Calculated properties

[r2SCAN] non-crystalline InGaZnO4 formed by cooling at 3 kelvin per picosecond, O atom (neighbours Ga at 1.88 Å (which has 4 O), Ga at 1.92 Å (3 O), Zn at 1.98 Å (4 O), Zn at 2.19 Å (4 O); 2.12 Å from the defect) at an O vacancy (charge 0; the missing O was bonded to 1 In, 1 Ga and 1 Zn; nearest metals Ga at 1.5 Å, Zn at 1.8 Å, In at 1.8 Å, In at 3.4 Å and Zn at 3.4 Å) (remark: not checked against measurements; a learned potential made the glass; with the core hole its sign may differ): O 1s binding energy shift without final-state effects, relative to the O average in the defect-free film = 0.43 eV, initial-state O 1s core-level binding energy shift relative to the same atom in the defect-free structure = 0.61 eV